Simulation summary

We ran r²SCAN on an O atom (bonded to 3 Ga; 3.21 Å from the defect) at interstitial H (charge -1; as a hydroxyl; nearest metals Ga at 2.4 Å, Ga at 2.5 Å, Zn at 2.8 Å, Ga at 2.9 Å and Ga at 3.0 Å) in gallium zinc oxide (amorphous, 5 Ga per 1 Zn) (remark: such values missed their lab check; a learned potential made the glass; metals trap two of the electrons; includes a lasting rearrangement of the glass) and found that its ¹⁷O quadrupolar coupling constant C_Q is 6.05 MHz and its EFG asymmetry parameter η is 0.10.
When gaseous FeBr(CO)4 (name: bromotetracarbonyliron) is calculated with binary-encounter-Bethe (BEB) theory on Hartree-Fock orbitals with an ωB97M-V threshold (remark: not checked against measurements), the 10 eV total electron ionisation (EI) cross-section is 0.206 Å², the 12 eV total electron ionisation (EI) cross-section is 0.919 Å² and the 15 eV total electron ionisation (EI) cross-section is 2.34 Å².
We ran r²SCAN+rVV10 on one Ar atom in amorphous phase of WO<sub>3</sub> (saddle-point configuration at one amorphous cell's bottleneck, nearest atom 2.92 Å from the bottleneck center in the gas-free matrix, minimum penetrant–matrix distance Ar–O 2.99 Å) (remark: a learned potential made the glass; its cells are open ones, with large voids) and found that its net Bader charge of the argon atom is 0.01 e, its maximum atomic displacement of the glass is 0.14 Å and its strain energy E<sub>strain</sub> of the host glass is 0.02 eV.
We ran TASK on interstitial N near the interface of amorphous HfO2 on amorphous InGaZn4O7 (0.6 Å into the amorphous HfO2 from interface 2, bonded to 3 O at charge +5, bonded to 1 Hf + 1 In + 1 O + 1 Zn at charge -1) (remark: one site in one model; a metastable level in HSE06; includes a wider rearrangement of the stack; its depth differs with its charge; the same calculation in HSE06 missed its lab check) and found that its Fermi level above the amorphous InGaZn<sub>4</sub>O<sub>7</sub> VBM at which charge states +2 and +1 have equal formation energy is 1.07 eV.